DFT results

At the DFT (LDA) level, Mg2CdZn3O6 (C2, no. 5) (remark: doubtful: it includes the strain energy of another functional's geometry) shows a ΔH_mix relative to MgZnO2 (P-4m2) and CdZnO2 (P-4m2) of 2.466 meV per atom.